Calculations on an O atom (bonded to 3 In and 1 Zn at 1.94 to 2.34 Å) in amorphous-phase InGaZnO4 (pristine, quenched model 7) with HSE06 on r2SCAN geometries (remark: such values missed their lab check; a learned potential made the glass; the sign means little, as η is near 1) yield a ¹⁷O C_Q of -2.63 MHz.